At the r²SCAN + Boltzmann transport level, fcc Rh(111) with one adsorbed H atom per cell (100 Å² surface cell) (remark: this method missed its lab check) shows a non-specularity 1 − p of electron scattering (0 if specular) of 0.654, an excess resistivity × film thickness per surface, thick-film limit of 3.39 μΩ cm nm, a diffuse scattering cross section per defect of 2.0 Å² and a rise in ρd above the clean-surface value, normalised to one defect per nm² of 0.10 μΩ cm nm.
At the LAK + Boltzmann transport level, (110) face of CsCl-type RuAl with an isolated Cl adatom in each surface cell (simulation cell covering 101 Å² of surface) (remark: the same calculation in r2SCAN missed its lab check on pure metals) shows a non-specularity 1 − p of electron scattering (0 if specular) of 0.522, a Δρ·d per surface, thick-film limit, averaged over current directions of 5.72 μΩ cm nm, a (ρ_film − ρ0)·t/2 for a thick film with two identical surfaces, j ∥ [001] of 1.71 μΩ cm nm, a (ρ_film − ρ0)·t/2 for a thick film with two identical surfaces, j ∥ [1-10] of 9.74 μΩ cm nm, a diffuse scattering cross section per defect of 11.5 Å² and a rise in ρd above the clean-surface value, normalised to one defect per nm² of 1.26 μΩ cm nm.
At the LAK + Boltzmann transport level, bcc Mo(211) with one adsorbed Mo atom per cell (simulation cell covering 146 Å² of surface) (remark: the same calculation in r2SCAN missed its lab check) shows a non-specularity 1 − p of electron scattering (0 if specular) of 0.609, a Δρ·d per surface, thick-film limit, averaged over current directions of 7.23 μΩ cm nm, a (ρ_film − ρ0)·t/2 for a thick film with two identical surfaces, j ∥ [1-1-1] of 6.58 μΩ cm nm, a (ρ_film − ρ0)·t/2 for a thick film with two identical surfaces, j ∥ [01-1] of 7.88 μΩ cm nm, a diffuse scattering cross section per defect of 35.8 Å² and a rise in ρd above the clean-surface value, normalised to one defect per nm² of 4.25 μΩ cm nm.
According to r²SCAN + Boltzmann transport, fcc Cu(110) under a thin melt-quenched Ru layer (layer of 30 atoms per nm², mean of 2 samples, 108 Å² surface cell) (remark: this method missed its lab check; a learned potential made the layer; so thin a layer can crystallize, which makes the result depend on the cell) has a non-specularity 1 − p of electron scattering (0 if specular) of 0.820, a Δρ·d per surface, thick-film limit, averaged over current directions of 10.79 μΩ cm nm, a (ρ_film − ρ0)·t/2 for a thick film with two identical surfaces, j ∥ [1-10] of 10.59 μΩ cm nm and a (ρ_film − ρ0)·t/2 for a thick film with two identical surfaces, j ∥ [001] of 10.98 μΩ cm nm.
According to LAK + Boltzmann transport, pristine Rh-terminated (111) surface of CsCl-type RhAl (primitive surface unit cell) (remark: the same calculation in r2SCAN missed its lab check on pure metals) has a non-specularity 1 − p of electron scattering (0 if specular) of 0.471, an excess resistivity × film thickness per surface, thick-film limit of 13.86 μΩ cm nm, a surface diffuseness 1 − p of the unrelaxed structure (0 = fully specular) of 0.471 and a surface-scattering contribution to the resistivity–thickness product per surface, thick-film limit, for fully diffuse scattering (p = 0) of 29.40 μΩ cm nm.
At the PBEsol with spin–orbit coupling + Boltzmann transport level, Si adatom on bcc W(100), one per surface cell (simulation cell covering 161 Å² of surface) (remark: the same calculation in r2SCAN missed its lab check; the bare face reconstructs in this cell) shows a non-specularity 1 − p of electron scattering (0 if specular) of 0.616, an excess resistivity × film thickness per surface, thick-film limit of 12.44 μΩ cm nm, a diffuse scattering cross section per defect of 31.0 Å² and a rise in ρd above the clean-surface value, normalised to one defect per nm² of 6.27 μΩ cm nm.
At the LAK + Boltzmann transport level, fcc Al(111) under a thin melt-quenched SiO2 layer (layer of 38 atoms per nm², mean of 2 samples, 111 Å² surface cell) (remark: the same calculation in r2SCAN missed its lab check; a learned potential made the layer) shows a non-specularity 1 − p of electron scattering (0 if specular) of 0.888 and an excess resistivity × film thickness per surface, thick-film limit of 8.58 μΩ cm nm.
At the PBEsol + Boltzmann transport level, TaN-capped fcc Rh(111) with a thin, melt-quenched cap (layer loading 44 atoms per square nanometre, mean of 2 model structures, 100 Å² cell in plane) (remark: the same calculation in r2SCAN missed its lab check; a learned potential made the layer) shows a non-specularity 1 − p of electron scattering (0 if specular) of 0.846 and an excess resistivity × film thickness per surface, thick-film limit of 4.42 μΩ cm nm.
According to r²SCAN + Boltzmann transport, F adsorbed on L1_2-Al3Lu(111) (one atom per surface cell) (simulation cell covering 120 Å² of surface) (remark: this method missed its lab check on pure metals) has a non-specularity 1 − p of electron scattering (0 if specular) of 0.671, an excess resistivity × film thickness per surface, thick-film limit of 14.74 μΩ cm nm, a diffuse scattering cross section per defect of 3.7 Å² and a rise in ρd above the clean-surface value, normalised to one defect per nm² of 0.81 μΩ cm nm.
At the r²SCAN + Boltzmann transport level, I4/mmm Pt2Si(112) with one adsorbed Cl atom per cell (simulation cell covering 137 Å² of surface) (remark: this method missed its lab check on pure metals) shows a non-specularity 1 − p of electron scattering (0 if specular) of 0.835, a Δρ·d per surface, thick-film limit, averaged over current directions of 25.05 μΩ cm nm, a (ρ_film − ρ0)·t/2 for a thick film with two identical surfaces, j ∥ [11-1] of 20.93 μΩ cm nm, a (ρ_film − ρ0)·t/2 for a thick film with two identical surfaces, j ∥ [1-10] of 29.14 μΩ cm nm, a diffuse scattering cross section per defect of 6.4 Å² and a rise in ρd above the clean-surface value, normalised to one defect per nm² of 1.91 μΩ cm nm.
At the LAK + Boltzmann transport level, Al2O3-capped fcc Ir(110) with a thin, melt-quenched cap (layer loading 52 atoms per square nanometre, mean of 2 model structures, 125 Å² cell in plane) (remark: the same calculation in r2SCAN missed its lab check; a learned potential made the layer) shows a non-specularity 1 − p of electron scattering (0 if specular) of 0.740, a Δρ·d per surface, thick-film limit, averaged over current directions of 5.24 μΩ cm nm, a (ρ_film − ρ0)·t/2 for a thick film with two identical surfaces, j ∥ [1-10] of 4.02 μΩ cm nm and a (ρ_film − ρ0)·t/2 for a thick film with two identical surfaces, j ∥ [001] of 6.46 μΩ cm nm.
At the LAK + Boltzmann transport level, Al-terminated C2/m CuAl(001) under a thin melt-quenched Al2O3 layer (layer of 51 atoms per nm², mean of 2 samples, cut with its top layer 0.22 Å above the next (Al) layer, termination variant 1, 146 Å² surface cell, cell with β = 125°) (remark: the same calculation in r2SCAN missed its lab check on pure metals; a learned potential made the layer; the bare face reconstructs in this cell) shows a non-specularity 1 − p of electron scattering (0 if specular) of 0.775, a Δρ·d per surface, thick-film limit, averaged over current directions of 18.22 μΩ cm nm, a (ρ_film − ρ0)·t/2 for a thick film with two identical surfaces, j ∥ [010] of 14.34 μΩ cm nm and a (ρ_film − ρ0)·t/2 for a thick film with two identical surfaces, j ∥ [100] of 22.09 μΩ cm nm.
At the r²SCAN + Boltzmann transport level, fcc Cu(111) with one substitutional Al atom per cell in its top layer (89 Å² surface cell) (remark: this method missed its lab check) shows a non-specularity 1 − p of electron scattering (0 if specular) of 0.315, an excess resistivity × film thickness per surface, thick-film limit of 3.68 μΩ cm nm, a diffuse scattering cross section per defect of 10.3 Å² and a rise in ρd above the clean-surface value, normalised to one defect per nm² of 1.20 μΩ cm nm.
According to LAK + Boltzmann transport, (010) face of MnP-type RhSi with an isolated Cl adatom in each surface cell (simulation cell covering 142 Å² of surface) (remark: the same calculation in r2SCAN missed its lab check on pure metals) has a non-specularity 1 − p of electron scattering (0 if specular) of 0.702, a Δρ·d per surface, thick-film limit, averaged over current directions of 142.34 μΩ cm nm, a (ρ_film − ρ0)·t/2 for a thick film with two identical surfaces, j ∥ [100] of 233.53 μΩ cm nm, a (ρ_film − ρ0)·t/2 for a thick film with two identical surfaces, j ∥ [001] of 51.01 μΩ cm nm, a diffuse scattering cross section per defect of 0.5 Å² and a rise in ρd above the clean-surface value, normalised to one defect per nm² of 1.10 μΩ cm nm.
According to PBEsol + Boltzmann transport, thin melt-and-quench TiN overlayer on the (100) surface of bcc Mo (layer loading 44 atoms per square nanometre, mean of 2 model structures, 159 Å² cell in plane) (remark: the same calculation in r2SCAN missed its lab check; a learned potential made the layer; the bare face reconstructs in this cell; so thin a layer can crystallize, which makes the result depend on the cell; a lower electronic state was found but not used) has a non-specularity 1 − p of electron scattering (0 if specular) of 0.719 and an excess resistivity × film thickness per surface, thick-film limit of 8.81 μΩ cm nm.
According to LAK + Boltzmann transport, Si-terminated C54 TiSi2(010) with one adsorbed F atom per cell (cut with its top layer 0.72 Å above the next (Ti) layer, 163 Å² surface cell, with a the shortest axis and c the longest) (remark: the same calculation in r2SCAN missed its lab check on pure metals; the bare face reconstructs in this cell) has a non-specularity 1 − p of electron scattering (0 if specular) of 0.531, a Δρ·d per surface, thick-film limit, averaged over current directions of 10.28 μΩ cm nm, a (ρ_film − ρ0)·t/2 for a thick film with two identical surfaces, j ∥ [100] of 6.89 μΩ cm nm, a (ρ_film − ρ0)·t/2 for a thick film with two identical surfaces, j ∥ [001] of 13.90 μΩ cm nm, a diffuse scattering cross section per defect of 13.9 Å² and a rise in ρd above the clean-surface value, normalised to one defect per nm² of 2.69 μΩ cm nm.
According to r²SCAN + Boltzmann transport, hcp Ru(10-11) with a flat, clean surface (cut with its top layer 0.34 Å above the next, 105 Å² surface cell) (remark: this method missed its lab check) has a non-specularity 1 − p of electron scattering (0 if specular) of 0.522, a Δρ·d per surface, thick-film limit, averaged over current directions of 4.71 μΩ cm nm, a (ρ_film − ρ0)·t/2 for a thick film with two identical surfaces, j ∥ [1-210] of 3.97 μΩ cm nm, a (ρ_film − ρ0)·t/2 for a thick film with two identical surfaces, j ∥ [10-1-2] of 5.45 μΩ cm nm, a surface diffuseness 1 − p of the unrelaxed structure (0 = fully specular) of 0.526 and a surface-scattering contribution to the resistivity–thickness product per surface, thick-film limit, for fully diffuse scattering (p = 0) of 9.01 μΩ cm nm.
At the PBEsol with spin–orbit coupling + Boltzmann transport level, OsAl(110), CsCl structure type, smooth bare surface (primitive surface unit cell) (remark: the same calculation in r2SCAN missed its lab check on pure metals; the bare face reconstructs in a wider cell) shows a non-specularity 1 − p of electron scattering (0 if specular) of 0.417, a Δρ·d per surface, thick-film limit, averaged over current directions of 4.85 μΩ cm nm, a (ρ_film − ρ0)·t/2 for a thick film with two identical surfaces, j ∥ [001] of 1.51 μΩ cm nm, a (ρ_film − ρ0)·t/2 for a thick film with two identical surfaces, j ∥ [1-10] of 8.18 μΩ cm nm, a surface diffuseness 1 − p of the unrelaxed structure (0 = fully specular) of 0.414 and a surface-scattering contribution to the resistivity–thickness product per surface, thick-film limit, for fully diffuse scattering (p = 0) of 11.63 μΩ cm nm.
At the LAK + Boltzmann transport level, Si-terminated MnP-type NiSi(001) roughened by 0.5 monolayer of its own atoms on random lattice sites (average of 2 samples, as-cut top layer 0.59 Å above the next (Ni) layer, surface cell area 103 Å²) (remark: the same calculation in r2SCAN missed its lab check on pure metals; the bare face reconstructs in this cell) shows a non-specularity 1 − p of electron scattering (0 if specular) of 0.629, a Δρ·d per surface, thick-film limit, averaged over current directions of 11.28 μΩ cm nm, a (ρ_film − ρ0)·t/2 for a thick film with two identical surfaces, j ∥ [010] of 15.95 μΩ cm nm and a (ρ_film − ρ0)·t/2 for a thick film with two identical surfaces, j ∥ [100] of 6.66 μΩ cm nm.
At the r²SCAN + Boltzmann transport level, Si-terminated CaF2-type NiSi2(111) with a single Al atom adsorbed per surface supercell (termination whose next layer down is (Ni) at a depth of 0.78 Å, periodic surface cell of 151 Å²) (remark: this method missed its lab check on pure metals) shows a non-specularity 1 − p of electron scattering (0 if specular) of 0.557, an excess resistivity × film thickness per surface, thick-film limit of 16.90 μΩ cm nm, a diffuse scattering cross section per defect of 9.3 Å² and a rise in ρd above the clean-surface value, normalised to one defect per nm² of 2.83 μΩ cm nm.
According to r²SCAN + Boltzmann transport, thin melt-and-quench SiO2 overlayer on the (110) surface of bcc W (layer loading 40 atoms per square nanometre, mean of 2 model structures, 114 Å² cell in plane) (remark: this method missed its lab check; a learned potential made the layer) has a non-specularity 1 − p of electron scattering (0 if specular) of 0.637, a Δρ·d per surface, thick-film limit, averaged over current directions of 9.27 μΩ cm nm, a (ρ_film − ρ0)·t/2 for a thick film with two identical surfaces, j ∥ [001] of 11.88 μΩ cm nm and a (ρ_film − ρ0)·t/2 for a thick film with two identical surfaces, j ∥ [1-10] of 6.66 μΩ cm nm.
At the PBEsol with spin–orbit coupling + Boltzmann transport level, fcc Ir(100) after random deposition of 7.6 F atoms per nm² and a subsequent anneal (averaged over 2 configurations, surface cell area 118 Å²) (remark: the same calculation in r2SCAN missed its lab check) shows a non-specularity 1 − p of electron scattering (0 if specular) of 0.790 and an excess resistivity × film thickness per surface, thick-film limit of 6.07 μΩ cm nm.
According to LAK + Boltzmann transport, Si-terminated fluorite CoSi2(210) with a flat, clean surface (primitive surface unit cell) (remark: the same calculation in r2SCAN missed its lab check on pure metals) has a non-specularity 1 − p of electron scattering (0 if specular) of 0.793, a Δρ·d per surface, thick-film limit, averaged over current directions of 13.65 μΩ cm nm, a (ρ_film − ρ0)·t/2 for a thick film with two identical surfaces, j ∥ [001] of 10.40 μΩ cm nm, a (ρ_film − ρ0)·t/2 for a thick film with two identical surfaces, j ∥ [1-20] of 16.92 μΩ cm nm, a surface diffuseness 1 − p of the unrelaxed structure (0 = fully specular) of 0.769 and a surface-scattering contribution to the resistivity–thickness product per surface, thick-film limit, for fully diffuse scattering (p = 0) of 17.20 μΩ cm nm.
According to LAK + Boltzmann transport, thin melt-and-quench TaN overlayer on the (110) surface of bcc W (layer loading 44 atoms per square nanometre, mean of 2 model structures, 114 Å² cell in plane) (remark: the same calculation in r2SCAN missed its lab check; a learned potential made the layer) has a non-specularity 1 − p of electron scattering (0 if specular) of 0.635, a Δρ·d per surface, thick-film limit, averaged over current directions of 10.36 μΩ cm nm, a (ρ_film − ρ0)·t/2 for a thick film with two identical surfaces, j ∥ [001] of 13.84 μΩ cm nm and a (ρ_film − ρ0)·t/2 for a thick film with two identical surfaces, j ∥ [1-10] of 6.86 μΩ cm nm.